Computed values

A surface Pd atom (bonded to 9 Pd, and to Mo of the adsorbate; level with the adsorbate-free surface's top heavy atom) beside the adsorbed product of the step MoO2Cl2 → MoO2Cl* + Cl* on clean (111) surface of palladium (areal coverage of 0.95 per square nanometer) was studied in RPBE ΔSCF on r2SCAN+rVV10 geometries (remark: its lab check passed, but had no case like this; the product may have lower forms), where its Pd 3d5/2 XPS peak position on a Fermi-referenced binding-energy scale calibrated with one measured line equals 335.82 eV and its Pd 3d5/2 binding energy shift relative to the substrate peak equals 0.73 eV.